{"compound": "aniline adsorbed on bare tetragonal SrTiO3(001), SrO-ended", "system": "associative (non-dissociative) adsorption at 0.83 nm⁻²", "method": "r²SCAN+rVV10", "remark": "the real surface's reconstruction is left out", "Bader charge on the adsorbate (net, positive for electron loss) [e]": -0.11, "change in vacuum level on adsorption [eV]": 0.50}
{"compound": "EtSH adsorbed on bare amorphous HfO2", "system": "associative (non-dissociative) adsorption at 0.84 nm⁻²", "method": "r²SCAN+rVV10", "remark": "one small patch, and a learned potential made the glass; at best metastable, as a reacted form is lower in r2SCAN+rVV10", "Bader charge on the adsorbate (net, positive for electron loss) [e]": 0.07, "change in vacuum level on adsorption [eV]": -0.51}
{"compound": "2,2,6,6-tetramethyl-3,5-heptanedione (enol) adsorbed on hydroxylated anatase TiO2(001), with 4.7 terminal OH per nm²", "system": "coverage 0.39 per nm², intact", "method": "r²SCAN+rVV10", "remark": "the real surface's reconstruction is left out", "Bader charge on the adsorbate (net, positive for electron loss) [e]": 0.05, "change in vacuum level on adsorption [eV]": -0.46}
{"compound": "CH2C(CH)O adsorbed on the Al/Cu-terminated (001) surface of η2-CuAl, indexed with b < c < a", "method": "rev-vdW-DF2", "Bader charge on the adsorbate (net) [e]": -2.02, "work function change upon adsorption at one adsorbate per 1.23 nm² [eV]": 0.13, "highest harmonic vibrational frequency of the adsorbate [1/cm]": 3067}
{"compound": "ZnEt2 adsorbed on fluorinated bixbyite Y2O3(111), with 9.3 F per nm²", "system": "coverage 0.52 per nm², intact", "method": "r²SCAN+rVV10", "remark": "one of several forms of this termination", "Bader charge on the adsorbate (net, positive for electron loss) [e]": -0.04, "change in vacuum level on adsorption [eV]": 0.17}
{"compound": "adsorbed magnesocene on an adsorbate-free W(110) surface", "system": "associative (non-dissociative) adsorption at 0.88 nm⁻²", "method": "r²SCAN+rVV10", "remark": "partly dissociated, with a bond stretched by over 18%", "Bader charge on the adsorbate (net, positive for electron loss) [e]": -0.84}
{"compound": "SiH3N(CH3)2 adsorbate on the NiSi(111) slab with mixed Ni–Si termination and a pre-existing adlayer of 2.6 PF3 units per nm²", "system": "slab area 1.16 × 10⁻¹⁴ cm² per cell", "method": "rev-vdW-DF2", "remark": "the layer rearranges into a higher form than its reference, and a lower one may exist; an adsorbed state may be short-lived", "Bader charge on the adsorbate (net) [e]": -0.06, "Δφ on adsorption [eV]": -0.48, "highest harmonic vibrational frequency of the adsorbate [1/cm]": 3064}
{"compound": "surface-bound CH2CHCH on aluminum-terminated NiAl(100)", "method": "rev-vdW-DF2", "Bader charge on the adsorbate (net) [e]": -2.56, "work function change upon adsorption at one adsorbate per 1.0 nm² [eV]": 0.12, "highest harmonic vibrational frequency of the adsorbate [1/cm]": 2942}
{"compound": "Si0.5Ge0.5(100) with OH on each dimer's Si and H on its Ge, on alternate sides of the row, with adsorbed Cl2", "system": "associative (non-dissociative) adsorption at 0.82 nm⁻²", "method": "r²SCAN+rVV10", "remark": "one random arrangement of the alloy; at best metastable, as a reacted form is lower in r2SCAN+rVV10", "Bader charge on the adsorbate (net, positive for electron loss) [e]": -0.08, "change in vacuum level on adsorption [eV]": 0.15}
{"compound": "SiHCl2/NbSi2(10-12) (Si-terminated, Si precoverage 13.7 nm⁻²)", "system": "slab area 1.53 × 10⁻¹⁴ cm² per cell", "method": "rev-vdW-DF2", "remark": "the surface itself rearranges; the layer has a lower arrangement that the search missed", "Bader charge on the adsorbate (net) [e]": -0.23, "Δφ on adsorption [eV]": 0.24, "highest harmonic vibrational frequency of the adsorbate [1/cm]": 2158}
{"compound": "NH2NH adsorbed on Rh(111) precovered with 1.9 (MeCp) per nm²", "system": "1.57 nm² cell", "method": "rev-vdW-DF2", "Bader charge on the adsorbate (net) [e]": -0.20, "Δφ on adsorption [eV]": -0.35, "highest harmonic vibrational frequency of the adsorbate [1/cm]": 3359}
{"compound": "AlEt3 adsorbed on Si(100)-(2×1), with one NH2 and one H on each dimer, and every NH2 on the same side of the row", "system": "associative (non-dissociative) adsorption at 0.85 nm⁻²", "method": "r²SCAN+rVV10", "Bader charge on the adsorbate (net, positive for electron loss) [e]": -0.02, "change in vacuum level on adsorption [eV]": 0.70}
{"compound": "adsorbed CCH2NH2 on Co/Si-terminated CoSi2(110)", "method": "rev-vdW-DF2", "Bader charge on the adsorbate (net) [e]": -1.46, "work function change upon adsorption at one adsorbate per 1.21 nm² [eV]": -0.88, "highest harmonic vibrational frequency of the adsorbate [1/cm]": 3450}
{"compound": "SiHCl3 adsorbed on Ru/Si-terminated CsCl-type RuSi(110) precovered with 6.2 CO per nm²", "system": "slab area 0.97 × 10⁻¹⁴ cm² per cell", "method": "rev-vdW-DF2", "Bader charge on the adsorbate (net) [e]": -0.01, "Δφ on adsorption [eV]": -0.01, "highest harmonic vibrational frequency of the adsorbate [1/cm]": 2213}
{"compound": "O3 on α-Al2O3(0001) chlorinated to 5.1 terminal Cl per nm², with 5.1 bridging OH per nm²", "system": "associative (non-dissociative) adsorption at 0.73 nm⁻²", "method": "r²SCAN+rVV10", "Bader charge on the adsorbate (net, positive for electron loss) [e]": -0.06, "change in vacuum level on adsorption [eV]": -0.28}
{"compound": "NO/monolayer WS2, freestanding", "system": "associative (non-dissociative) adsorption at 0.72 nm⁻²", "method": "r²SCAN+rVV10", "Bader charge on the adsorbate (net, positive for electron loss) [e]": -0.01, "change in vacuum level on adsorption [eV]": -0.02, "magnitude of the net Hirshfeld spin moment on the adsorbate [Bohr magnetons]": 0.98}
{"compound": "CH2CH2OH* on F-precovered Ru(0001), 11.8 F nm⁻²", "system": "slab area 1.02 × 10⁻¹⁴ cm² per cell", "method": "rev-vdW-DF2", "Bader charge on the adsorbate (net) [e]": 0.12, "Δφ on adsorption [eV]": -0.84, "highest harmonic vibrational frequency of the adsorbate [1/cm]": 3140}
{"compound": "Hf(CH3) adsorbate on the Si termination of HfSi(210) (axis convention b < c < a)", "method": "rev-vdW-DF2", "Bader charge on the adsorbate (net) [e]": 0.33, "work function change upon adsorption at one adsorbate per 1.07 nm² [eV]": -0.68, "highest harmonic vibrational frequency of the adsorbate [1/cm]": 2895}
{"compound": "pyridine adsorbed on GaN(0001), with three Cl for every four top Ga atoms", "system": "associative (non-dissociative) adsorption at 0.95 nm⁻²", "method": "r²SCAN+rVV10", "remark": "the slab has an unscreened polarization field", "Bader charge on the adsorbate (net, positive for electron loss) [e]": 0.02, "change in vacuum level on adsorption [eV]": -0.12}
{"compound": "MoBr4 adsorbed on Si-terminated Mo3Si(110) precovered with 8.9 Si per nm²", "system": "1.35 nm² cell", "method": "rev-vdW-DF2", "remark": "an adsorbed state may be short-lived", "Bader charge on the adsorbate (net) [e]": -1.24, "Δφ on adsorption [eV]": 0.08, "highest harmonic vibrational frequency of the adsorbate [1/cm]": 188}
{"compound": "SiHI2 adsorbed on (100)-oriented, Co/Si-terminated CoSi after predeposition of 20.5 Co atoms per nm²", "system": "slab area 1.17 × 10⁻¹⁴ cm² per cell", "method": "rev-vdW-DF2", "remark": "an adsorbed state may be short-lived", "Bader charge on the adsorbate (net) [e]": -0.03, "Δφ on adsorption [eV]": 0.03, "highest harmonic vibrational frequency of the adsorbate [1/cm]": 1642}
{"compound": "Mo(N(CH3)2)4 adsorbed on Mo(321) precovered with 6.6 CO per nm²", "system": "slab area 1.67 × 10⁻¹⁴ cm² per cell", "method": "rev-vdW-DF2", "remark": "the layer rearranges into a higher form than its reference, and a lower one may exist", "Bader charge on the adsorbate (net) [e]": -0.09, "Δφ on adsorption [eV]": -1.24, "highest harmonic vibrational frequency of the adsorbate [1/cm]": 3110}
{"compound": "CH3C(O)CHC(CH2)O adsorbate on Al/Cu-terminated θ-phase CuAl2(101)", "method": "rev-vdW-DF2", "Bader charge on the adsorbate (net) [e]": -1.86, "work function change upon adsorption at one adsorbate per 1.41 nm² [eV]": -0.59, "highest harmonic vibrational frequency of the adsorbate [1/cm]": 3092}
{"compound": "EtSH adsorbed on a free monolayer of MoSe2", "system": "coverage 0.66 per nm², intact", "method": "r²SCAN+rVV10", "Bader charge on the adsorbate (net, positive for electron loss) [e]": 0.00, "change in vacuum level on adsorption [eV]": 0.04}